| Compound | Symmetry | System | measured | Functional | Remark | EA [eV] |
|---|---|---|---|---|---|---|
| Ge2STe | Cm | (010) surface, 4.0 Å film | - | DFT-PBEsol | - | 4.0 |
| wurtzite GaSb | P63mc | (10-10) surface, 7.5 Å film | GaSb (F-43m): electron affinity 4.06 eV (approximate value) | DFT-PBEsol | - | 4.1 |
| Ge2SSe | Pmc21, no. 26 | ultrathin sheet, 1L | - | rVV10 | - | 3.4 |
| 3C-SiC | F-43m | (110) surface, 12.3 Å film, hydrogen-capped | - | DFT-PBE | - | 3.2 |
| YbTe | - | (001) thin film, thickness of about 12 Å, with substitution of the outermost Yb by Pb | - | DFT-PBEsol | 4f levels left out | 3.6 |
| PbSnO2 | P4/nmm, no. 129 | ultrathin sheet, 4-layer slab | - | PBE0@PBE | - | 2.2 |
| (11-20) LiGaAsI surface | R3m, no. 160 | d_slab = 6.2 Å | - | HSE06@PBE | - | 3.9 |
| Sn2SSe | Pmc21, no. 26 | ultrathin sheet, 1L | - | HSE06@PBE | - | 3.1 |
| GeSb2SeTe3 | R3m, no. 160 | ultrathin sheet, 2-layer slab | - | DFT-r2SCAN | doubtful | 5.1 |
| AlIn2Se2S | - | ultrathin sheet | - | DFT-PBE | doubtful | 4.2 |
| (11-20) In2PAs surface | R3m, no. 160 | d_slab = 4.3 Å | - | PW91 | - | 3.6 |
| CsRbAu2Se2 | Amm2 | (010) surface, 7.2 Å film | - | DFT-PBE | - | 2.6 |
| CsI | - | (001) thin film, thickness ≈ 8 Å | - | DFT-PBEsol | - | 1.5 |
| (010) alpha-CsSO2F surface | - | d_slab = 12.6 Å | - | DFT-PBEsol | - | 2.2 |
| (110) zincblende GaAs surface | F-43m, no. 216 | d_slab = 10.2 Å | electron affinity 4 eV (zinc blende, single crystal, (110) face, cleaved in UHV) | PBE+D3(BJ) | - | 4.1 |
| Si3N4 | - | (0001) thin film, thickness of about 7 Å, with substitution of the outermost N by As | - | DFT-PBEsol | - | 4.2 |
| (11-20) In4AlAs5 surface | R3m, no. 160 | d_slab = 8.6 Å | - | RPBE | - | 3.7 |
| (11-20) CsSbF6 surface | R-3, no. 148 | d_slab = 11.3 Å | - | optB88-vdW | - | 5.3 |
| (11-20) CsRbH2 surface | R-3m, no. 166 | d_slab = 6.4 Å | - | DFT-PBEsol | - | 1.1 |
| HfPt3Se4Te4 | P3m1, no. 156 | ultrathin sheet, 1L | - | DFT (LDA) | doubtful | 5.2 |
| CdI2-type PtSe2 | - | ultrathin sheet, 1L | - | DFT (LDA) | - | 4.5 |
| (10-10) wurtzite ZnTe surface | - | d_slab = 3.7 Å | ZnTe (cubic, F-43m): electron affinity 3.5 eV | PBE+D4 | - | 3.0 |
| (110) BaThTe4 surface | C2/m, no. 12 | d_slab = 5.7 Å | - | r2SCAN+D4 | - | 4.0 |
| InAs | - | (10-10) thin film, thickness of about 8 Å, with substitution of the outermost As by P | - | DFT-PBE | - | 4.3 |